First-principles data

We ran AM05 on Bi1 Nb5 (100) (Cmmm) (6.9 Å film) (remark: doubtful) and found that its N(E) within ~0.2 eV of E_F is 0.942 states/eV per atom.
When a (110)-oriented film of Al1 La1 Mg1 Ni1 (about 8 Å thick (on the ordered crystal's own axes), with Tl for the outermost Al) is calculated with HSE06, the N(E) within ~0.2 eV of E_F is 0.583 states/eV per atom.
We ran PBEsol on the (10-11) surface of Ta6Zn7 (R-3m) (4.3 Å film) and found that its N(E) within ~0.2 eV of E_F is 0.786 states/eV per atom.
When Au1 Ni1 Y1 (001) (P2_1/c) (10.3 Å film) is calculated with r2SCAN+rVV10, the N(E) within ~0.2 eV of E_F is 0.633 states/eV per atom.
We ran r²SCAN on Cu1 Mo2 Ru1 (110) (P4mm) (4.5 Å film) (remark: doubtful) and found that its N(E) within ~0.2 eV of E_F is 0.788 states/eV per atom.
We ran HSE06 on Pt1 Rh2 (100) (Pnma) (5.4 Å film) and found that its N(E) within ~0.2 eV of E_F is 1.232 states/eV per atom.
We ran PBEsol on a (0001)-oriented film of Co2 Fe2 Ge1 (about 12 Å thick (on the ordered crystal's own axes), with Ru for the outermost Fe) and found that its N(E) within ~0.2 eV of E_F is 0.895 states/eV per atom, its spin polarization P close to the Fermi level is -38.77 % and its largest local magnetic moment (spin contribution) is 2.440 Bohr magnetons.
We ran r²SCAN on Hf2 Pd1 Pt3 (P4mm) and found that its N(E) within ~0.2 eV of E_F is 0.520 states/eV per atom.
We ran r²SCAN on Ag3 Cu2 (110) (I4/mmm) (5.9 Å film) (remark: doubtful) and found that its N(E) within ~0.2 eV of E_F is 0.325 states/eV per atom.
When Co6 Fe5 Si1 (001) (Immm) (11.8 Å film) is calculated with HSE06, the N(E) within ~0.2 eV of E_F is 0.139 states/eV per atom, the spin polarization P close to the Fermi level is 68.15 % and the largest local magnetic moment (spin contribution) is 3.435 Bohr magnetons.
We ran HSEsol on Fe2 Mo1 Pt3 (P4/mmm) and found that its N(E) within ~0.2 eV of E_F is 0.419 states/eV per atom, its spin polarization P close to the Fermi level is -24.24 % and its largest local magnetic moment (spin contribution) is 3.465 Bohr magnetons.
We ran HSE03 on Cu1 Ti3 Zn2 (P4/mmm) and found that its N(E) within ~0.2 eV of E_F is 0.890 states/eV per atom.
We ran HSE06 on Cu1 In2 Pd8 (100) (C2/m) (6.7 Å film) and found that its N(E) within ~0.2 eV of E_F is 0.391 states/eV per atom.
When Rh2 Sn1 (001) (Pnma) (16.0 Å film) is calculated with SOGGA, the N(E) within ~0.2 eV of E_F is 0.899 states/eV per atom.
We ran HISS on Mo2 Nb1 (I4/mmm) and found that its N(E) within ~0.2 eV of E_F is 0.334 states/eV per atom and its average band velocity magnitude at E_F is 9.334 10⁵ m/s.
When the (110) surface of WIr2Ga (P4/mmm) (8.0 Å film) is calculated with r²SCAN, the N(E) within ~0.2 eV of E_F is 0.646 states/eV per atom.
We ran v2-sregTM on the (110) surface of RhNiCuZn (F-43m) (10.2 Å film) and found that its N(E) within ~0.2 eV of E_F is 1.276 states/eV per atom.
When Ge1 Nb1 Ni1 (100) (Pnma) (12.5 Å film) is calculated with HSE03, the N(E) within ~0.2 eV of E_F is 0.636 states/eV per atom.
When the (100) surface of HfPtPd2 (I4/mmm) (5.9 Å film) is calculated with PBEsol, the N(E) within ~0.2 eV of E_F is 0.517 states/eV per atom.
When the (100) surface of Cu5In (Cmmm) (5.7 Å film) is calculated with vdW-DF-C09, the N(E) within ~0.2 eV of E_F is 0.323 states/eV per atom.
When the (10-10) surface of Ti3Nb3GeSi2 (P-62m) (5.9 Å film) is calculated with rev-vdW-DF2, the N(E) within ~0.2 eV of E_F is 1.271 states/eV per atom.
We ran HSE03 on Ni3 Se4 Te2 (010) (C2/m) (5.5 Å film) and found that its N(E) within ~0.2 eV of E_F is 0.488 states/eV per atom.
When Ga1 Nb1 Pd1 (110) (I4mm) (8.2 Å film) is calculated with HISS, the N(E) within ~0.2 eV of E_F is 0.511 states/eV per atom.
When a (10-10)-oriented film of Au1 Cu5 (about 12 Å thick ({11-20} on the underlying hexagonal axes), with Ag for the outermost Cu) is calculated with r²SCAN, the N(E) within ~0.2 eV of E_F is 0.247 states/eV per atom.
We ran r2SCAN+rVV10 on Co1 Mn1 Ni2 Pt2 (001) (P2/m) (12.7 Å film) and found that its N(E) within ~0.2 eV of E_F is 0.593 states/eV per atom, its spin polarization P close to the Fermi level is -40.59 % and its largest local magnetic moment (spin contribution) is 3.808 Bohr magnetons.
When Al4 Ir3 (0001) (R-3m) (13.5 Å film) is calculated with HSE06, the N(E) within ~0.2 eV of E_F is 0.376 states/eV per atom.
We ran r²SCAN on Rh3 Ti2 (001) (I4/mmm) (7.5 Å film) and found that its N(E) within ~0.2 eV of E_F is 0.965 states/eV per atom.
We ran r2SCAN+rVV10 on the (110) surface of Fe2CoPt3 (P2/m) (9.2 Å film) and found that its N(E) within ~0.2 eV of E_F is 0.608 states/eV per atom, its spin polarization P close to the Fermi level is -55.51 % and its largest local magnetic moment (spin contribution) is 3.450 Bohr magnetons.
When Ni3 Pd1 Sc4 (R-3m) is calculated with r2SCAN+rVV10, the N(E) within ~0.2 eV of E_F is 0.658 states/eV per atom.
When the (110) surface of Sc2PdZn6 (C2/m) (9.5 Å film) is calculated with HSE06, the N(E) within ~0.2 eV of E_F is 0.375 states/eV per atom.
We ran r2SCAN+rVV10 on the (110) surface of Zr3ZnN (Cmcm) (12.7 Å film) and found that its N(E) within ~0.2 eV of E_F is 0.844 states/eV per atom.
We ran r2SCAN+SOC on Ca3 Cu1 Rh1 (Pmmn) (remark: doubtful) and found that its N(E) within ~0.2 eV of E_F is 0.507 states/eV per atom.